Calculated properties

r2SCAN+rVV10 gives a-Al-Hf-Si-O (cation ratio Al:Hf:Si = 86:7:7) (remark: a learned potential made the glass) an isochoric specific heat capacity from harmonic phonons at 100 K of 0.192 J/(g K), an isochoric specific heat capacity from harmonic phonons at 150 K of 0.339 J/(g K), an isochoric specific heat capacity from harmonic phonons at 200 K of 0.470 J/(g K), an isochoric specific heat capacity from harmonic phonons at 250 K of 0.578 J/(g K), an isochoric specific heat capacity from harmonic phonons at 300 K of 0.663 J/(g K) and an isochoric specific heat capacity from harmonic phonons at 400 K of 0.782 J/(g K). r²SCAN predicts that W-Ti metallic glass (49 at.% Ti, balance W) (remark: a learned potential made the glass; some cells are partly ordered) has an isochoric specific heat capacity from harmonic phonons at 500 K of 0.208 J/(g K) and an isochoric specific heat capacity from harmonic phonons at 600 K of 0.210 J/(g K).